Computed values

r2SCAN + SOC predicts that C18H22N2O10 in P-1 has a valence-band spin splitting of 0.00 meV, a linear spin-splitting coefficient for holes of 0.00 eV Å, a conduction-band spin splitting Δc of 0.00 meV and a CB spin-splitting coefficient α of 0.00 eV Å.